Simulation summary

Compound; Space group; Functional; Result
Sc7S; Cmcm; r²SCAN; "ρλ along the worst axis 158 ×10⁻¹⁶ Ω m²; transport spin polarisation 41 %"
Ga2PtRhFe2Ti2; P-4m2; r²SCAN; "⟨q_Bader⟩(Ti) 1.43 e; ⟨q_Bader⟩(Fe) -0.21 e; ⟨q_Bader⟩(Rh) -1.26 e; ⟨q_Bader⟩(Pt) -1.60 e; ⟨q_Bader⟩(Ga) 0.21 e"